Computed values

pre-reactive complex for gas-phase ligand exchange between GaH₂(C₂H₅) and BH₃ to form GaH₃ and BH₂CH₂CH₃, spin singlet; ωB97M-V//ωB97X-D3(BJ) (remark: not checked against measurements); H_rel (298 K, separated reactants as zero): -142.9 kJ/mol
product complex of the gas-phase reaction Ru(C2H5)Cp(CO)2 + Si(OH)3(Si(OH)3) → Ru(Si(OH)3)Cp(CO)2 + Si(OH)3(CH2CH3), singlet; second reactant: a molecular model of an oxygen vacancy, which is an Si-Si bond; surface modeled: silica; PBE0-D3(BJ)//ωB97X-D3(BJ) (remark: not checked against measurements); H_rel (298 K, separated reactants as zero): -205.8 kJ/mol
pre-reactive complex for gas-phase ligand exchange between In(CH₃)Cl₂ and Al(CH₃)₃ to form In(CH₃)₂Cl and Al(CH₃)₂Cl, spin singlet; PW6B95-D3(BJ)//ωB97X-D3(BJ) (remark: not checked against measurements); H_rel (298 K, separated reactants as zero): -31.1 kJ/mol
the reactant complex of the gas-phase abstraction GaF3 + SiCl3 → GaF2 + SiCl3F, doublet; ωB97M-V//ωB97X-D3(BJ) (remark: not checked against measurements); H_rel (298 K, separated reactants as zero): -52.7 kJ/mol
intermediate in the gas-phase exchange of ligands between MoO₂Br₂ and TiCl₄ to give MoO₂BrCl and TiBrCl₃, singlet, whose only reacting bonds are the old Mo-Br and the new Mo-Cl, off the path; ωB97M-V//ωB97X-D3(BJ) (remark: not checked against measurements); H_rel (298 K, separated reactants as zero): 5.0 kJ/mol
intermediate of the gas-phase ligand exchange Nb((CH3)3CN)(N(CH3)2)3 + Al(CH3)2Cl → Nb((CH3)3CN)(N(CH3)2)2Cl + Al(N(CH3)2)(CH3)2, singlet, with both the reactant and the product bonds; ωB97M-V//ωB97X-D3(BJ) (remark: not checked against measurements); H_rel (298 K, separated reactants as zero): -154.1 kJ/mol
the reactant complex of the gas-phase protolysis Hf(OH)3F + H2O → Hf(OH)4 + HF, singlet; r²SCAN-D4//ωB97X-D3(BJ) (remark: not checked against measurements); H_rel (298 K, separated reactants as zero): -60.5 kJ/mol
post-reaction complex of the ligand exchange Pt(CH₃)F₅ + Al(CH₃)₃ → Pt(CH₃)₂F₄ + Al(CH₃)₂F in the gas phase, spin multiplicity 3; ωB97M-V//ωB97X-D3(BJ) (remark: not checked against measurements; a species has a lower, rearranged form; strong spin-orbit coupling is left out; a species is a high-lying triplet, not what would really form); H_rel (298 K, separated reactants as zero): -642.1 kJ/mol